clean (110)-oriented GaAs surface, Al atom (in C2H6Al; bonded to 2 C, and to 2 As of the surface) of the adsorbed product of the step AlMe3 → AlMe2* + Me*, surface coverage 0.74 nm⁻² by r²SCAN ΔSCF on r²SCAN+rVV10 geometries (remark: not checked against measurements; the product may have lower forms) → core-level shift (CLS) of Al 2p3/2 relative to aluminum coordinated to 3 C in the free AlMe3 molecule -1.33 eV, ground-state (initial-state) contribution to the Al 2p3/2 binding-energy shift relative to Al bonded to 3 C in gaseous AlMe3 1.22 eV, ΔEFS, final-state Al 2p3/2 shift relative to Al with 3 C neighbours in free trimethylaluminium -2.55 eV
H-covered Ru(0001) (θ = 1 ML, fcc sites), Al atom (in a molecule with no bond to the surface; bonded to O and 2 C) of intact adsorbed AlMe2(OiPr), surface coverage 0.99 nm⁻² by RPBE ΔSCF on r²SCAN+rVV10 geometries (remark: not checked against measurements; at best metastable, as a reacted form is lower; a charge-transfer final state, so the main line may lie higher) → core-level Al 2p3/2 binding-energy shift (relative to Al bonded to O and 2 C in gaseous AlMe2(OiPr), after adding the adsorbate-free surface's work function) -1.60 eV
clean (10-10)-oriented AlN surface, surface Al atom (bonded to 3 N, and to Cl of the adsorbate; level with the adsorbate-free surface's top heavy atom; one of 2 alike) beside the adsorbed product of the step Si2Cl6 → SiCl3* + SiCl3* (SiCl3 = trichlorosilyl), surface coverage 1.08 nm⁻² by HSE06 ΔSCF on r²SCAN+rVV10 geometries (remark: its lab check passed, but had no case like this; the product may have lower forms) → Al 2p3/2 binding energy shift relative to the substrate peak 0.50 eV
Si0.5Ge0.5(100), with OH on each dimer's Si and H on its Ge, on alternate sides of the row, Al atom (in C5H13AlO; bonded to 2 C and O, and to O of the surface) of reacted AlMe2(OiPr) (turned into C5H14AlO2 (with OH from the slab, on Si)), coverage 0.82 per nm² by HSE06 ΔSCF on r²SCAN+rVV10 geometries (remark: not checked against measurements; one random arrangement of the alloy; other products may be lower) → Al 2p3/2 CLS (ref. Al bonded to O and 2 C in gas-phase DMAI) -1.84 eV
W(110) (clean surface), Al atom (in C4H10AlO; bonded to O and C, and to 2 W of the surface) of the adsorbed product of the step AlMe2(OiPr) → AlMe(OiPr)* + Me*, surface coverage 0.88 nm⁻² by r²SCAN ΔSCF on r²SCAN+rVV10 geometries (remark: not checked against measurements; the product may have lower forms) → core-level Al 2p3/2 binding-energy shift (relative to Al bonded to O and 2 C in gaseous AlMe2(OiPr), after adding the adsorbate-free surface's work function) -1.85 eV, initial-state part of the Al 2p3/2 shift (relative to Al bonded to O and 2 C in gaseous AlMe2(OiPr), after adding the adsorbate-free surface's work function) 1.40 eV, final-state (screening) part of the Al 2p3/2 shift (relative to Al bonded to O and 2 C in gaseous AlMe2(OiPr), after adding the adsorbate-free surface's work function) -3.25 eV